Computed values

crystal; case; theory; remark; result
ClF3 adsorbed on Si(111) with monolayer CH3 termination of the top Si atoms; coverage 0.87 per nm², reacted: split into FCl (unbound), CH3F (with CH3 from the surface, unbound) and F (on Si), 2 Cl-F bonds opened; r2SCAN+rVV10; -; "shortest bond from adsorbate F to surface Si 1.65 Å; shortest bond from adsorbate F to surface C 1.41 Å"
RhF6* on Si-terminated RhSi(011) (MnP prototype, b < a < c) at a preadsorbed H coverage of 12.6 nm⁻²; 1.58 nm² cell; rev-vdW-DF2; it may split as it lands; "shortest F–Si bond length between adsorbate and surface 1.67 Å; shortest F–Rh bond length between adsorbate and surface 2.29 Å; largest Rh-F bond length inside the adsorbate 2.24 Å"